First-principles data

crystal  space group  case  theory  remark  result
tetragonal CoNi2Ru5  I4/mmm  -  PBEsol  -  density of states within about 0.2 eV of the Fermi energy 1.155 states/eV per atom; spin polarization ratio near the Fermi energy -3.73 %; maximum spin magnetic moment on a single atom 1.262 μB
monoclinic Al2Hg4Y3  C2/m  -  r²SCAN+SOC  -  density of states within about 0.2 eV of the Fermi energy 0.486 states/eV per atom
trigonal BIn3N2P2  P3m1  (0001) in-plane biaxial strain of -3.6%  LDA  -  density of states within about 0.2 eV of the Fermi energy 0.148 states/eV per atom
Mo2CrN  P63/mmc  -  r²SCAN  -  density of states within about 0.2 eV of the Fermi energy 0.592 states/eV per atom; spin polarization ratio near the Fermi energy 50.23 %; maximum spin magnetic moment on a single atom 3.104 μB
tetragonal CoNi2PtSi4  I4mm  (001) in-plane biaxial strain of -1.2%  HSE06  -  density of states within about 0.2 eV of the Fermi energy 0.187 states/eV per atom; ΔE vs. the undeformed cell 3.574 meV per atom; ⟨σ∥⟩ (tension positive) -4.061 GPa
tetragonal AuSn4  I41/a  -  PBEsol  -  density of states within about 0.2 eV of the Fermi energy 0.491 states/eV per atom; structural energy difference relative to the Ccce form 40.67 meV per atom
tetragonal AlPd6Ta  P4/mmm  -  PBEsol  -  density of states within about 0.2 eV of the Fermi energy 0.120 states/eV per atom
orthorhombic Hf2Ru3Si3W  Amm2  -  OFR2  -  density of states within about 0.2 eV of the Fermi energy 0.570 states/eV per atom
tetragonal yttrium disilicide  -  (110) in-plane biaxial strain of +0.5%  HSE06  -  density of states within about 0.2 eV of the Fermi energy 0.266 states/eV per atom; ΔE vs. the undeformed cell 0.502 meV per atom; ⟨σ∥⟩ (tension positive) 0.950 GPa
Cu4Ag3Sn3  P3m1  -4.5% biaxial strain in the (0001) plane, other dimensions held  PBEsol  -  density of states within about 0.2 eV of the Fermi energy 0.347 states/eV per atom; ΔE vs. the undeformed cell 52.59 meV per atom; ⟨σ∥⟩ (tension positive) -11.25 GPa
LaPdIn  P-6m2  -  AM05  -  density of states within about 0.2 eV of the Fermi energy 0.756 states/eV per atom; average vF 4.327 10⁵ m/s
AlB2-type zirconium diboride  P6/mmm  uniaxially strained by -3% along [1-100], zero transverse strain  SOGGA  -  density of states within about 0.2 eV of the Fermi energy 0.099 states/eV per atom; ΔE vs. the undeformed cell 18.04 meV per atom; uniaxial normal stress (compression negative) -19.60 GPa
Ag5Al4  P-1  -1.5% uniaxial strain along [001]  PBEsol  -  density of states within about 0.2 eV of the Fermi energy 0.199 states/eV per atom; ΔE vs. the undeformed cell 1.690 meV per atom; uniaxial normal stress (compression negative) -2.311 GPa
V2PdCu  P4/mmm  -  LDA  -  density of states within about 0.2 eV of the Fermi energy 1.009 states/eV per atom; average vF 3.078 10⁵ m/s
tetragonal GaGe3Ir4La2  P-4m2  lattice fixed to that of La2Ir4GaSi3  TASK  -  density of states within about 0.2 eV of the Fermi energy 0.520 states/eV per atom
tetragonal Al2CoCuPt2Ti2  P-4m2  -  TM  not the ground state  density of states within about 0.2 eV of the Fermi energy 0.325 states/eV per atom; spin polarization ratio near the Fermi energy 16.25 %; maximum spin magnetic moment on a single atom 1.562 μB
tetragonal Fe5Ga2Mn  I4/mmm  -  PBEsol+SOC  -  density of states within about 0.2 eV of the Fermi energy 1.096 states/eV per atom; maximum spin magnetic moment on a single atom 2.333 μB; maximum magnitude of the site-projected orbital moment 0.045 μB
monoclinic Ag4Sn  C2/m  (100) in-plane biaxial strain of +3.6%  optB88-vdW  -  density of states within about 0.2 eV of the Fermi energy 0.267 states/eV per atom
tetragonal AgPt5  P4/mmm  -  WC+SOC  -  density of states within about 0.2 eV of the Fermi energy 1.320 states/eV per atom
monoclinic Si3Ta2  C2/m  -  optB88-vdW  -  density of states within about 0.2 eV of the Fermi energy 0.223 states/eV per atom
rhombohedral Pt3Te2  R32  -  PBEsol  -  density of states within about 0.2 eV of the Fermi energy 0.311 states/eV per atom
Cd2Hg3S2Te3  Imm2  at 1.5 GPa  PBEsol  -  density of states within about 0.2 eV of the Fermi energy 0.385 states/eV per atom
orthorhombic CoFe3Ni3Pd  Imm2  -  r²SCAN  -  density of states within about 0.2 eV of the Fermi energy 0.563 states/eV per atom; spin polarization ratio near the Fermi energy -52.37 %; maximum spin magnetic moment on a single atom 3.085 μB
monoclinic Nb2PdTe6  C2/m  -4.5% uniaxial deformation along [010]  r²SCAN+rVV10  -  density of states within about 0.2 eV of the Fermi energy 0.209 states/eV per atom; ΔE vs. the undeformed cell 15.47 meV per atom; uniaxial normal stress (compression negative) -4.360 GPa
PdCu2Al3  P4/mmm  -1.6% biaxial strain in the (001) plane  PBEsol  -  density of states within about 0.2 eV of the Fermi energy 0.219 states/eV per atom; ⟨σ∥⟩ (tension positive) -0.469 GPa
monoclinic Pt6SnSr2  C2/m  -  WC  -  density of states within about 0.2 eV of the Fermi energy 0.399 states/eV per atom
tetragonal Cu2PdSc2  I4/mmm  -  PBEsol  -  density of states within about 0.2 eV of the Fermi energy 0.451 states/eV per atom
rhombohedral AlIn3P4  R-3m  uniaxially strained by +3% along [0001], zero transverse strain  PBEsol  doubtful  density of states within about 0.2 eV of the Fermi energy 0.498 states/eV per atom
rhombohedral AgCo3In2Ni2  R3m  lattice fixed to that of Pd3Ni2AgIn2  optB88-vdW  -  density of states within about 0.2 eV of the Fermi energy 1.665 states/eV per atom; spin polarization ratio near the Fermi energy -73.08 %; maximum spin magnetic moment on a single atom 1.483 μB
tetragonal Co6MoRh  P4/mmm  -  PBEsol+SOC  -  density of states within about 0.2 eV of the Fermi energy 1.271 states/eV per atom; maximum spin magnetic moment on a single atom 1.287 μB; maximum magnitude of the site-projected orbital moment 0.072 μB
tetragonal AlMn2Zn  P4/mmm  -  WC  -  density of states within about 0.2 eV of the Fermi energy 0.590 states/eV per atom; average vF 3.676 10⁵ m/s; spin polarization ratio near the Fermi energy -38.95 %; maximum spin magnetic moment on a single atom 2.712 μB
tetragonal Cd4Ge2La2Rh  I4/mmm  -  BEEF-vdW  -  density of states within about 0.2 eV of the Fermi energy 0.515 states/eV per atom